{"compound": "Sb2SSe2", "space_group": "P3m1", "system": "at 3 GPa", "method": "PBE+D3(BJ)", "remark": "doubtful: the result may have an error that comes from the set-up or the analysis", "average distance from the Sb site to the atoms in its nearest-neighbour shell [angstrom]": 2.784}
{"compound": "ordered Sb2Se0.5S0.5", "space_group": "Pc, no. 7", "method": "PBEsol", "average distance from the Sb site to the atoms in its nearest-neighbour shell [angstrom]": 3.086}
{"compound": "Ga2B3N3Sb2", "space_group": "Cm", "method": "PBE", "average distance from the Sb site to the atoms in its nearest-neighbour shell [angstrom]": 2.328}
{"compound": "KNaSb2O6", "space_group": "R3", "method": "PBE", "remark": "doubtful: the result may have an error that comes from the set-up or the analysis", "average distance from the Sb site to the atoms in its nearest-neighbour shell [angstrom]": 2.030}
{"compound": "Al3B5Sb8", "space_group": "Pm, no. 6", "method": "PBE+D3(BJ)", "average distance from the Sb site to the atoms in its nearest-neighbour shell [angstrom]": 2.298}
{"compound": "AlB6N4Sb3", "space_group": "Cm", "method": "PBEsol", "average distance from the Sb site to the atoms in its nearest-neighbour shell [angstrom]": 2.579}
{"compound": "AuHgPbSb2", "space_group": "Cm, no. 8", "method": "PBEsol", "average distance from the Sb site to the atoms in its nearest-neighbour shell [angstrom]": 2.837}
{"compound": "AlB7N6Sb2", "space_group": "Pm, no. 6", "method": "PBE+D3(BJ)", "average distance from the Sb site to the atoms in its nearest-neighbour shell [angstrom]": 2.788}
{"compound": "Sb6Al2N7P", "space_group": "Cm, no. 8", "method": "PBE", "average distance from the Sb site to the atoms in its nearest-neighbour shell [angstrom]": 2.436}